Compound; Space group; Case; Theory; Theoretical band gap [eV]
CoGaSc2; P4/mmm, tetragonal; -; HSE06 hybrid DFT; 0.00
ordered Sr2Zn0.5Cd0.5Si2OS6; P-4, tetragonal; +1% uniaxial strain along [100]; r2SCAN meta-GGA; 3.69
Mn2W5; C2/m, monoclinic; on the lattice of V2W5; PBEsol+DMFT; 0.00
C26H16O2; P2_1/c, monoclinic; at 1.5 GPa; DFT-LDA; 1.78